| compound | space group | case | theory | remark | result |
|---|---|---|---|---|---|
| 3R-ScCuO2 | - | Hf atom occupying a Sc lattice site, sublattice concentration 1/13 | r2SCAN | - | a-axis lattice constant 3.221 Å; c-axis length 17.05 Å; avg. dopant–NN distance (6 neighbors) 2.094 Å; relative variation of the volume per atom 0.430 % |
| BaSrTiRuO6 | F-43m, cubic | - | SevenNet-0 (machine-learned potential) | - | VRH shear modulus G 72.13 GPa; polycrystalline Young's modulus (Hill) 186.9 GPa; maximum phonon frequency at Γ (simulation cell) 711.1 cm^-1; νH 0.296; isotropic aggregate VP 6.396 km/s; vt (polycrystal) 3.445 km/s |
| (110) Au5AgZn4 surface | P4/mmm, tetragonal | 6.4 Å slab | LDA | - | vacuum work function 4.7 eV |
| Ag9Cu | C2/m | (100) surface, 9.9 Å film | r2SCAN | doubtful | vacuum work function 4.2 eV |
| Sr2MgPd4Si3 | P-4m2 | neutral Mg-on-Si antisite (5-fold site), 40-atom cell | PBEsol | - | density of states within about 0.4 eV of the Fermi energy 0.507 states/eV per atom |
| (11-20) ordered Cd0.6Hg0.4Se0.2Te0.8 surface | R3m, rhombohedral | 9.1 Å slab | PBEsol | - | surface energy per unit area 0.2 J/m² |
| Cu2CdSiS2Se2 | Fmm2, orthorhombic | I atom occupying a Se lattice site, sublattice concentration 1/8 | PBEsol | - | substitution energy E_sub 1.7 eV |
| HfZr2Se2Te4 | P1 | Sb substituting for Te (site 1 of 4), 1 in 16 | HSE06+D3(BJ) | doubtful: it includes the strain energy of another functional's geometry | substitution energy E_sub 1.6 eV |
| (100) V3Mo surface | Immm, orthorhombic | 9.0 Å slab | HSE06 | - | calculated Eg 0.0 eV |
| (100) BaInP surface | Pnma, orthorhombic | 3.8 Å slab | optB88-vdW | - | conduction band minimum below the vacuum level 2.4 eV |
| HgAl2Po4 | I-4, tetragonal | Br atom occupying a Po lattice site, sublattice concentration 1/20 | PBEsol | doubtful | substitution energy E_sub -0.7 eV |
| ZnFePO5 | P-1, triclinic | As atom occupying a P lattice site, sublattice concentration 1/4 | HSE06 | - | calculated occupied-unoccupied gap 3.414 eV; total spin magnetic moment of the cell 0.000 μB; largest single-site spin moment (m_max) 4.115 μB |
| ordered Mg0.4Cd0.5Hg0.1Te | C222, orthorhombic | - | HSE06 | - | mean nearest-neighbour (NN) distance of mercury for a coordination number of 4 2.845 Å |
| Co4Al5Si | P-1, triclinic | - | r2SCAN | - | a-axis lattice constant 3.965 Å; b-axis length 5.465 Å; c-axis length 6.318 Å |
| (100) YPdBi2 surface | P4/nmm, tetragonal | 6.9 Å slab | BLYP | doubtful | density of states within about 0.2 eV of the Fermi energy 0.694 states/eV per atom |
| Co2Pt | P-3m1, trigonal | - | PBEsol | - | a-axis lattice constant 2.613 Å; c-axis length 6.224 Å |